Computed values

With r²SCAN+rVV10, we obtain for the reaction Mo(CO)6 → Mo(CO)5* + CO on β-Si$_{3}$N$_{4}$(0001) terminated with 6.0 Cl/nm² and 6.0 NH/nm² (1.50 nm² cell) a product-state length of the newly formed Mo–Cl bond of 2.74 Å.